Computed values

Q: What does r2SCAN+rVV10 give for the (100) surface of Pd4Ag7Au (P-1)?
A: The E_surf is 1.39 J/m2.

Task: estimate the a hydrogen-like model (on r2SCAN+rVV10's band mass) result for interstitial Zr in TiS2 (R-3m) (remark: a hydrogen-like estimate).
Answer: EC − ED (HSE06) 0.00 eV and ionisation energy of the defect's deepest level with respect to the nearer band edge (HSE06) 0.06 eV

Task: estimate the r2SCAN+rVV10 result for the (11-20) face of InSc3S6 (R3) (remark: a learned potential puts a cut that couldn't be used 0.38 J/m² lower).
Answer: depth of the conduction band minimum below the vacuum level in semilocal DFT 5.02 eV and semilocal ionisation potential IP = E_vac − EV 6.78 eV

Task: estimate the G0W0 from r2SCAN result for ZnAg2GeTe4 (I-4) (start: r²SCAN).
Answer: smallest vertical quasi-particle gap at the G₀W₀ level with an r²SCAN reference 0.84 eV and difference between the direct and fundamental band gaps (G0W0 from r2SCAN) 0.00 eV

Q: What does DFT (r2SCAN) give for the (01-12) face of La3Ba5Te8 (R-3m) (remark: on the BaLaTe2 side of (01−12), next to La)?
A: The dissociation barrier of adsorbed H2 (r2SCAN) is 0.90 eV, the dissociative adsorption barrier of gas-phase H2 (r2SCAN) is 0.776 eV, the EFS(H2 dissociation, adjacent fragments, r²SCAN) is 0.20 eV and the r2SCAN saddle-point energy for H2 dissociation is 0.78 eV.

Q: What does optB86b-vdW give for Ge7CF32 (I-43m)?
A: The E_form is -2.35 eV per atom.

Task: estimate the hybrid DFT (HSE06) result for SnTl2Se4 (P2_1/c).
Answer: calculated smallest direct gap 2.13 eV and calculated energy gap including spin-orbit interaction 1.97 eV

Q: What does r2SCAN+rVV10 give for 1T-TaTe2 (P-3m1)?
A: The E_exfol is 23.4 meV Å⁻² and the exfoliation energy excluding the vdW contribution is 6.17 meV Å⁻².